Simulation summary

Crystal; Case; Theory; Remark; Fermi level above the monoclinic HfO₂ VBM at which charge states +2 and +1 have equal formation energy [eV]; Thermodynamic transition level (+2/+1) below the monoclinic HfO₂ CBM [eV]; Trap energy ET − EV for the +2/+1 transition, with respect to the a-SiO₂ valence band [eV]; Thermodynamic transition level (+2/+1), energy below the conduction band minimum of amorphous SiO₂ [eV]
Si on Hf's site near the interface of monoclinic HfO2(001) on amorphous SiO2; 0.4 Å into the monoclinic HfO₂ layer from interface 2, 7-fold coordinated by O; HSE06; "one site in one model; a metastable level; includes a wider rearrangement of the stack; involves a charge at which the stack's own anions bond to each other; this method missed its lab check"; 1.60; 4.08; 2.21; 5.26